Within AM05, the (010) surface of Y4AlCl5 (space group C2/m) (7.5 Å film) is found to have an electron affinity (EA) of 2.61 eV.